compound & symmetry & system & theory & remark & result \\
\hline
Ge$_x$Sn$_{1-x}$S (x = 0.893) & Pnma & random substitutional alloy & r2SCAN+rVV10 & - & mixing energy 2.6 meV/atom; interaction parameter 0.054 eV per shared site; density 4.23 g/cm³; volume above Vegard's law 0.4 % \\
Hg$_x$Zn$_{1-x}$Te (x = 0.743) & F-43m & random substitutional alloy & r2SCAN+rVV10 & - & mixing energy 6.8 meV/atom; interaction parameter 0.071 eV per shared site; density 7.42 g/cm³; volume above Vegard's law -0.3 % \\
Hf$_x$Mo$_{1-x}$S$_2$ (x = 0.619) & P-3m1 & random substitutional alloy & r2SCAN+rVV10 & - & mixing energy 34.9 meV/atom; interaction parameter 0.444 eV per shared site; net spin moment 0.10 μB/atom; density 5.60 g/cm³; volume above Vegard's law 1.3 % \\
(Bi$_x$Ru$_{1-x}$)$_2$Te$_3$ (x = 0.875) & R-3m & random substitutional alloy & r2SCAN+rVV10 & - & mixing energy 24.0 meV/atom; interaction parameter 0.548 eV per shared site; net spin moment 0.02 μB/atom; density 7.70 g/cm³; volume above Vegard's law 0.2 % \\
Zn$_x$Ge$_{1-x}$Te (x = 0.629) & F-43m & random substitutional alloy & r2SCAN+rVV10 & The cell didn't keep the structure that is given, since its atoms moved up to 1.1 Å from their sites and it was strained by 12%, so its values are those of a distorted form & mixing energy -19.9 meV/atom; interaction parameter -0.170 eV per shared site; density 5.57 g/cm³; volume above Vegard's law -4.0 % \\
Ti$_{1.5}$V$_{1.5}$B$_4$ & Immm & random substitutional alloy & r2SCAN & - & mixing energy -8.2 meV/atom; interaction parameter -0.076 eV per shared site; density 5.04 g/cm³; volume above Vegard's law -0.4 % \\
(Y$_x$Sb$_{1-x}$)$_2$O$_3$ (x = 0.9375) & Ia-3 & random substitutional alloy & r2SCAN & - & mixing energy 6.2 meV/atom; interaction parameter 0.266 eV per shared site; density 5.09 g/cm³; volume above Vegard's law -0.6 % \\
W$_x$Mo$_{1-x}$S$_2$ (x = 0.381) & P6$_3$/mmc & random substitutional alloy & r2SCAN+rVV10 & - & mixing energy -1.6 meV/atom; interaction parameter -0.020 eV per shared site; density 5.92 g/cm³; volume above Vegard's law 0.0 % \\
YV$_x$Co$_{1-x}$O$_3$ (x = 0.5) & Pnma & random substitutional alloy & r2SCAN+U & - & mixing energy -44.7 meV/atom; interaction parameter -0.893 eV per shared site; net spin moment 0.30 μB/atom; density 5.81 g/cm³; volume above Vegard's law 2.0 % \\
Y$_x$Pr$_{1-x}$VO$_3$ (x = 0.75) & Pnma & random substitutional alloy & r2SCAN+U & - & mixing energy 9.8 meV/atom; interaction parameter 0.262 eV per shared site; net spin moment without 4f moments 0.40 μB/atom; density 5.79 g/cm³; volume above Vegard's law 0.3 % \\
BaSrIn2O5 & Ima2 & random alloy & r2SCAN & - & mixing energy 4.3 meV/atom; interaction parameter 0.078 eV per shared site; density 6.04 g/cm³; volume above Vegard's law 0.1 % \\
Ti$_x$Sc$_{1-x}$B$_2$ (x = 0.75) & P6/mmm & random substitutional alloy & r2SCAN & - & mixing energy 8.5 meV/atom; interaction parameter 0.136 eV per shared site; density 4.29 g/cm³; volume above Vegard's law -0.2 % \\
Mo0.5Cr1.5B & I4/mcm & random alloy & r2SCAN & - & mixing energy 52.0 meV/atom; interaction parameter 0.416 eV per shared site; density 7.55 g/cm³; volume above Vegard's law 1.2 % \\
GaTe$_{1-x}$Se$_x$ (x = 0.636) & P6$_3$/mmc & random substitutional alloy & r2SCAN+rVV10 & - & mixing energy 13.4 meV/atom; interaction parameter 0.116 eV per shared site; density 5.14 g/cm³; volume above Vegard's law 1.0 % \\
Ba$_x$Sr$_{1-x}$S$_3$ (x = 0.733) & P-42$_1$m & random substitutional alloy & r2SCAN+rVV10 & - & mixing energy 3.2 meV/atom; interaction parameter 0.066 eV per shared site; density 3.82 g/cm³; volume above Vegard's law 0.2 % \\
Cu$_2$VAsO$_7$ & C2/c & random substitutional alloy & r2SCAN & - & mixing energy -1.3 meV/atom; interaction parameter -0.028 eV per shared site; net spin moment 0.00 μB/atom; density 4.24 g/cm³; volume above Vegard's law 0.4 % \\
Al$_x$Ti$_{1-x}$N (x = 0.75) & P6$_3$mc & random substitutional alloy & r2SCAN & - & mixing energy 177.6 meV/atom; interaction parameter 1.894 eV per shared site; net spin moment 0.03 μB/atom; density 3.54 g/cm³; volume above Vegard's law 1.8 % \\
Zr0.75Y0.25IrSi & Pnma & random alloy & r2SCAN & - & mixing energy 18.8 meV/atom; interaction parameter 0.301 eV per shared site; net spin moment 0.00 μB/atom; density 10.45 g/cm³; volume above Vegard's law -0.1 % \\
Hf$_x$Sc$_{1-x}$Ge$_2$ (x = 0.5) & Cmcm & random substitutional alloy & r2SCAN & - & mixing energy -16.9 meV/atom; interaction parameter -0.203 eV per shared site; density 7.89 g/cm³; volume above Vegard's law -0.4 % \\
Ca$_x$Y$_{1-x}$VO$_3$ (x = 0.875) & Pnma & random substitutional alloy & r2SCAN+U & - & mixing energy -7.2 meV/atom; interaction parameter -0.328 eV per shared site; net spin moment 0.00 μB/atom; density 4.46 g/cm³; volume above Vegard's law -0.2 % \\
Pb$_x$Cr$_{1-x}$Te (x = 0.633) & Fm-3m & random substitutional alloy & r2SCAN+rVV10 & - & mixing energy 76.3 meV/atom; interaction parameter 0.657 eV per shared site; net spin moment 0.73 μB/atom; density 7.66 g/cm³; volume above Vegard's law 1.0 % \\
Ta$_x$Nb$_{1-x}$Te$_2$ (x = 0.762) & C2/m & random substitutional alloy & r2SCAN+rVV10 & - & mixing energy -1.1 meV/atom; interaction parameter -0.019 eV per shared site; density 8.61 g/cm³; volume above Vegard's law 0.1 % \\
CaAlGa$_3$O$_7$ & C2/c & random substitutional alloy & r2SCAN & - & mixing energy 2.5 meV/atom; interaction parameter 0.040 eV per shared site; density 4.06 g/cm³; volume above Vegard's law 0.0 % \\
Co$_2$Fe$_{0.5}$Ti$_{0.5}$Ga & Fm-3m & random substitutional alloy & r2SCAN & - & mixing energy 24.0 meV/atom; interaction parameter 0.384 eV per shared site; density 8.43 g/cm³; volume above Vegard's law -0.5 % \\
Ti$_x$V$_{1-x}$Au$_4$ (x = 0.75) & I4/m & random substitutional alloy & r2SCAN & - & mixing energy -1.7 meV/atom; interaction parameter -0.046 eV per shared site; density 16.38 g/cm³; volume above Vegard's law -0.2 % \\
PtTe0.48Se1.52 & P-3m1 & random alloy & r2SCAN+rVV10 & - & mixing energy 17.4 meV/atom; interaction parameter 0.143 eV per shared site; density 9.42 g/cm³; volume above Vegard's law 0.3 % \\
Y$_x$Ru$_{1-x}$N (x = 0.967) & Fm-3m & random substitutional alloy & r2SCAN & - & mixing energy 3.0 meV/atom; interaction parameter 0.186 eV per shared site; net spin moment 0.02 μB/atom; density 5.93 g/cm³; volume above Vegard's law -0.2 % \\
CuIn$_x$Sc$_{1-x}$O$_2$ (x = 0.367) & R-3m & random substitutional alloy & r2SCAN & - & mixing energy 14.1 meV/atom; interaction parameter 0.243 eV per shared site; density 5.27 g/cm³; volume above Vegard's law 0.2 % \\
Co$_x$Rh$_{1-x}$Al (x = 0.733) & Pm-3m & random substitutional alloy & r2SCAN & - & mixing energy 16.1 meV/atom; interaction parameter 0.165 eV per shared site; net spin moment 0.00 μB/atom; density 6.78 g/cm³; volume above Vegard's law 0.9 % \\
Mg0.35Zn0.65WO4 & P2/c & random alloy & r2SCAN & - & mixing energy -0.3 meV/atom; interaction parameter -0.007 eV per shared site; density 7.55 g/cm³; volume above Vegard's law 0.0 % \\
Sr$_3$Fe$_3$Nb$_{0.2}$Sb$_{0.8}$Si$_2$O$_{14}$ & P321 & random substitutional alloy & r2SCAN+U & - & mixing energy -0.1 meV/atom; interaction parameter -0.016 eV per shared site; net spin moment 0.22 μB/atom; density 4.43 g/cm³; volume above Vegard's law 0.0 % \\
Mo$_x$Sn$_{1-x}$S$_2$ (x = 0.641) & R3m & random substitutional alloy & r2SCAN+rVV10 & - & mixing energy 161.1 meV/atom; interaction parameter 2.101 eV per shared site; density 4.68 g/cm³; volume above Vegard's law 1.6 % \\